Computed values

Calculations on a thin film exposing the (001) face of Ca-Zn-Sn compound CaZnSn (approximately 8 Å thick, indexed in the ordered unit cell, with La on the outermost Ca sites) with DFT (PBEsol) yield a DOS within ~0.2 eV of EF of 0.310 states/eV per atom.
With BEEF-vdW, we obtain for La6Co2N in C2/m a DOS within ~0.2 eV of EF of 1.068 states/eV per atom.
With DFT (r2SCAN), we obtain for the Co-Pt compound Co2Pt in I4/mmm a DOS within ~0.2 eV of EF of 0.799 states/eV per atom, a Fermi velocity averaged over the Fermi surface of 4.264 10⁵ m/s, a near-EF spin polarization of -64.06 % and a largest local magnetic moment (spin contribution) of 2.042 Bohr magnetons.
Calculations on the (0001) surface of Fe7Co2 in P-3m1 (14.6 Å film) with hybrid DFT (HSE06) (remark: doubtful: the cells may be in different spin or electronic states, so their differences needn't come from the stated change) yield a DOS within ~0.2 eV of EF of 0.315 states/eV per atom, a near-EF spin polarization of -16.40 % and a largest local magnetic moment (spin contribution) of 3.163 Bohr magnetons.
With DFT (PBEsol), we obtain for a (100)-oriented surface of SrAgAl2Si (strontium silver aluminum silicide) in Imm2 (6.3 Å thin film) (remark: doubtful) a DOS within ~0.2 eV of EF of 0.615 states/eV per atom.
Calculations on OsAl in Pm-3m with DFT (PBEsol) yield a DOS within ~0.2 eV of EF of 0.635 states/eV per atom and a Fermi velocity averaged over the Fermi surface of 7.103 10⁵ m/s.
With vdW-DF3-opt1, we obtain for a thin film exposing the (001) face of La-Au-Ag compound La2Au4Ag3 (approximately 7 Å thick, indexed in the ordered unit cell, with Cu on the outermost Au sites) a DOS within ~0.2 eV of EF of 0.655 states/eV per atom.
With r2SCAN+SOC, we obtain for a (001)-oriented surface of Zr-In-Sn compound ZrInSn in Cmcm (4.2 Å thin film) (remark: doubtful) a DOS within ~0.2 eV of EF of 0.337 states/eV per atom.
With HISS, we obtain for a thin film exposing the (010) face of Nb-W compound NbW (approximately 11 Å thick, {100} in cubic notation) a DOS within ~0.2 eV of EF of 0.730 states/eV per atom.
With HISS, we obtain for the (100) surface of Be4B in P4/nmm (10.0 Å film) a DOS within ~0.2 eV of EF of 0.095 states/eV per atom.
Calculations on a (110)-oriented surface of La-Y-Au compound LaY4Au5 in P4/mmm (7.5 Å thin film) with HISS yield a DOS within ~0.2 eV of EF of 0.624 states/eV per atom.
Calculations on a (10-10)-oriented surface of Co-Pd compound Co3Pd in P63/mmc (8.9 Å thin film) with DFT (r2SCAN) yield a DOS within ~0.2 eV of EF of 0.602 states/eV per atom, a near-EF spin polarization of -62.20 % and a largest local magnetic moment (spin contribution) of 2.135 Bohr magnetons.
Calculations on a thin film exposing the (100) face of Pd-Ag-Sn compound PdAg4Sn (ca. 9 Å thick, in the ordered crystal's own setting) with DFT (PBEsol) (remark: doubtful) yield a DOS within ~0.2 eV of EF of 0.239 states/eV per atom.
Calculations on a (100)-oriented surface of Ni-Fe compound Ni3Fe in P4/nmm (3.7 Å thin film) with DFT (r2SCAN) yield a DOS within ~0.2 eV of EF of 0.830 states/eV per atom, a near-EF spin polarization of -65.02 % and a largest local magnetic moment (spin contribution) of 3.072 Bohr magnetons.
With DFT (PBEsol), we obtain for a (10-10)-oriented surface of Mg-La-Pd compound MgLaPd2 in R-3m (7.8 Å thin film) a DOS within ~0.2 eV of EF of 0.508 states/eV per atom.
Calculations on a (100)-oriented surface of triiron aluminide (Fe3Al) in I4/mmm (6.0 Å thin film) with DFT (PBEsol) yield a DOS within ~0.2 eV of EF of 0.911 states/eV per atom and a largest local magnetic moment (spin contribution) of 2.462 Bohr magnetons.